{"formula": "Ti2Ni3Cu3", "sg": "R32, rhombohedral", "case": "neutral nickel antisite on the titanium site, 32-atom supercell", "xc": "DFT (PBEsol)", "D(E) averaged from about 0.4 eV below to about 0.4 eV above EF [states/eV per atom]": 0.593}